Within HSE06+D3, WTe₂ (tungsten(IV) telluride) (P6₃/mmc, #194) is found to have an E_f of -0.13 eV/atom. Experimentally, WTe2 (Pmn21) has a formation enthalpy of -38 kJ/mol (single crystal, 298.15 K, fluorine combustion calorimetry).
Within DFT-r2SCAN, ordered Ga₀.₅Al₀.₅F₃ (P312, #149) is found to have an E_f of -3.35 eV/atom.
SnWO4 (P21/m) was studied in r2SCAN+rVV10, where its E_f equals -1.98 eV/atom. Experiment gives SnWO4 (phase not stated) a formation enthalpy of -1163 kJ/mol (298 K).
K₄PbGe₃ (P4̄3n, #218) was studied in DFT-r2SCAN, where its E_f equals -0.30 eV/atom.
Sc₄As₃ (I4̄3d, #220) was studied in DFT-r2SCAN, where its E_f equals -1.35 eV/atom.
Within DFT-r2SCAN, Al₂Si₅As₂ (P3m1, #156) is found to have an E_f of -0.24 eV/atom.
Within r2SCAN+rVV10, BaMn2Te6 (I4/mmm) is found to have an E_f of -0.61 eV/atom.
Within r2SCAN+rVV10, Rb₅PdO₂Te (P4/mmm, #123) is found to have an E_f of -1.11 eV/atom.